When the reaction Ru(dmbd)(CO)3 → Ru(dmbd)(CO)2* + CO (Ru(dmbd)(CO)3 = tricarbonyl(2,3-dimethylbutadiene)ruthenium) at a full inhibitor layer of trimethoxy(propyl)silane (bound by Si(nPr)(OMe)3 + H* → SiC5H13O2* + CH4O; 2.8 per nm²), less one molecule per cell, on amorphous SiO₂ surface bearing 4.1 OH groups per nm² (1.45 nm² cell) is calculated with optB88-vdW//r2SCAN+rVV10 (remark: not checked against measurements; from a constrained structure, not a true saddle; one patch of a glass that a learned potential made; the products lie above the transition state; the slab has a lower form), the energy of the transition state with respect to the separated reactants is 0.93 eV.

We ran rev-vdW-DF2//r2SCAN+rVV10 on the reaction N-H* + Ru(EtCp)(NC4H4) → N-Ru(EtCp)* + pyrrole (Ru(EtCp)(NC4H4) = (ethylcyclopentadienyl)(pyrrolyl)ruthenium) at a full inhibitor layer of acetic acid (bound by AcOH + NH2* → C2H3O2* + NH3; 4.3 per nm²), less one molecule per cell, on amorphous Si3N4 with 4.3 NH2 and 4.3 NH per nm² (1.16 nm² cell) (remark: not checked against measurements; its edge-sharing tetrahedra may be unusually reactive; one patch of a glass that a learned potential made; the slab has a lower form) and found that its energy of the transition state with respect to the separated reactants is 1.20 eV, its ΔE‡ (from the adsorbed state) is 2.10 eV, its shift of the transition-state energy by the inhibitor, inhibited less uninhibited surface, each at its best site is 0.89 eV, its reaction energy with the products still adsorbed, referenced to the separated reactants is 1.10 eV and its reaction energy from the separated reactants to the separated products is 2.05 eV.

When the reaction GaCl3 → GaCl2* + Cl* on amorphous Al2O3 with 7.2 OH per nm² (1.11 nm² cell) is calculated with r2SCAN+rVV10 (remark: this method missed its lab check on barriers; a higher saddle may lie on the way; one patch of a glass that a learned potential made; other bonds change too; the slab has a lower form), the energy of the transition state with respect to the separated reactants is -1.82 eV.

We ran rev-vdW-DF2//r2SCAN+rVV10 on the reaction MoF6 → MoF5* + F* at a full inhibitor layer of acetic acid (bound by AcOH → C2H3O2* + ½ H2; 7.4 per nm²) on bare tungsten(110) (1.48 nm² cell) (remark: not checked against measurements; a higher saddle may lie on the way; the inhibitors move aside, over an unknown barrier) and found that its energy of the transition state with respect to the separated reactants is 2.52 eV and its shift of the transition-state energy by the inhibitor, inhibited less uninhibited surface, each at its best site is 5.13 eV.

We ran rev-vdW-DF2//r2SCAN+rVV10 on the reaction Ru(EtCp)(dmpd) → Ru(dmpd)* + EtCp* (Ru(EtCp)(dmpd) = (2,4-dimethylpentadienyl)(ethylcyclopentadienyl)ruthenium) at a full inhibitor layer of butylphosphonic acid (bound by BuPO3H2 → PC4H10O3* + ½ H2; 5.6 per nm²) on clean TiN(100) surface (1.78 nm² cell) (remark: not checked against measurements; a surface atom is drawn up, over an unknown barrier; from a constrained structure, not a true saddle; its electronic state is in doubt) and found that its energy of the transition state with respect to the separated reactants is 11.04 eV, its ΔE‡ (from the adsorbed state) is 11.45 eV and its shift of the transition-state energy by the inhibitor, inhibited less uninhibited surface, each at its best site is 10.42 eV.

When the reaction [C2H3O2]* + Ru(EtCp)2 → EtCp* + [C2H3O2]Ru(EtCp)* (Ru(EtCp)2 = bis(ethylcyclopentadienyl)ruthenium) at a full inhibitor layer of acetic acid (bound by AcOH → C2H3O2* + ½ H2; 7.6 per nm²), less one molecule per cell, on bare ruthenium(0001) (1.57 nm² cell) is calculated with optB88-vdW//r2SCAN+rVV10 (remark: not checked against measurements; from a constrained structure, not a true saddle), the energy of the transition state with respect to the separated reactants is 4.00 eV and the ΔE‡ (from the adsorbed state) is 4.81 eV.

When the reaction O-H* + HfCp2Me2 → O-Hf(C5H5)Me2* + CpH (HfCp2Me2 = bis(cyclopentadienyl)dimethylhafnium) at a full inhibitor layer of trimethoxy(propyl)silane (bound by Si(nPr)(OMe)3 + H* → SiC5H13O2* + CH4O; 2.5 per nm²) on amorphous HfO₂ surface bearing 6.7 OH groups per nm² (1.19 nm² cell) is calculated with ωB97M-V//r2SCAN+rVV10 (remark: not checked against measurements; from a constrained structure, not a true saddle; one patch of a glass that a learned potential made; other bonds change too), the energy of the transition state with respect to the separated reactants is 3.22 eV, the ΔE‡ (from the adsorbed state) is 4.01 eV and the shift of the transition-state energy by the inhibitor, inhibited less uninhibited surface, each at its best site is 3.17 eV.